First-principles data

| compound | symmetry | method | result |
|---|---|---|---|
| monoclinic Zn2PtCa2 | C2/c, No. 15 | r²SCAN | mean Bader effective charge QB of Ca 1.36 e; mean Bader effective charge QB of Pt -1.89 e; mean Bader effective charge QB of Zn -0.41 e |
| rhombohedral Sc8Ge3SbTe4 | R-3m, No. 166 | r²SCAN | mean Bader effective charge QB of Sc 1.60 e; mean Bader effective charge QB of Ge -1.94 e; mean Bader effective charge QB of Sb -1.65 e; mean Bader effective charge QB of Te -1.33 e |
| orthorhombic CeRb5O4 | Cmmm, No. 65 | r2SCAN+rVV10 | mean Bader effective charge QB of Rb 0.69 e; mean Bader effective charge QB of Ce 2.26 e; mean Bader effective charge QB of O -1.35 e |
| Mo3As7 | Im-3m | r²SCAN | mean Bader effective charge QB of Mo 0.77 e; mean Bader effective charge QB of As -0.33 e |
| monoclinic Au3Y2Si2 | C2/m, No. 12 | r²SCAN | mean Bader effective charge QB of Y 1.72 e; mean Bader effective charge QB of Au -0.99 e; mean Bader effective charge QB of Si -0.24 e |
| rhombohedral Fe8TaZr3 | R3m, No. 160 | r²SCAN | mean Bader effective charge QB of Zr 1.37 e; mean Bader effective charge QB of Ta 0.62 e; mean Bader effective charge QB of Fe -0.59 e |
| Sc5O5N | C2/m | r²SCAN | mean Bader effective charge QB of Sc 1.86 e; mean Bader effective charge QB of O -1.46 e; mean Bader effective charge QB of N -1.99 e |
| monoclinic Rh4FeTi3 | C2/m, No. 12 | r²SCAN | mean Bader effective charge QB of Ti 1.50 e; mean Bader effective charge QB of Fe 0.30 e; mean Bader effective charge QB of Rh -1.20 e |
| tetragonal Al2Ni5Sc | I4/mmm, No. 139 | r²SCAN | mean Bader effective charge QB of Sc 1.54 e; mean Bader effective charge QB of Ni -1.09 e; mean Bader effective charge QB of Al 1.95 e |
| hexagonal Ga3Pd2Ca3Ge | P-62m, No. 189 | r²SCAN | mean Bader effective charge QB of Ca 1.35 e; mean Bader effective charge QB of Pd -1.25 e; mean Bader effective charge QB of Ga -0.20 e; mean Bader effective charge QB of Ge -0.96 e |
| tetragonal CoHf4Ge | I422, No. 97 | r²SCAN | mean Bader effective charge QB of Hf 0.82 e; mean Bader effective charge QB of Co -1.46 e; mean Bader effective charge QB of Ge -1.83 e |
| cubic Mn4ZnSe8 | F-43m, No. 216 | r²SCAN | mean Bader effective charge QB of Zn 0.81 e; mean Bader effective charge QB of Mn 1.19 e; mean Bader effective charge QB of Se -0.69 e |
| triclinic C15H19IN2O2S | P-1, No. 2 | r2SCAN+rVV10 | mean Bader effective charge QB of C 0.08 e; mean Bader effective charge QB of H 0.10 e; mean Bader effective charge QB of O -1.38 e; mean Bader effective charge QB of N -1.38 e; mean Bader effective charge QB of S 3.10 e; mean Bader effective charge QB of I -0.70 e |
| tetragonal AgPt3Ba2Si4 | P-4m2, No. 115 | r²SCAN | mean Bader effective charge QB of Ba 1.26 e; mean Bader effective charge QB of Pt -1.35 e; mean Bader effective charge QB of Ag -0.27 e; mean Bader effective charge QB of Si 0.46 e |
| monoclinic PaPb2K3S6 | C2/m, No. 12 | r2SCAN+rVV10 | mean Bader effective charge QB of K 0.81 e; mean Bader effective charge QB of Pb 1.07 e; mean Bader effective charge QB of Pa 2.34 e; mean Bader effective charge QB of S -1.15 e |
| tetragonal Pt2La5Sb | I4/mcm, No. 140 | r²SCAN | mean Bader effective charge QB of La 1.21 e; mean Bader effective charge QB of Pt -2.11 e; mean Bader effective charge QB of Sb -1.85 e |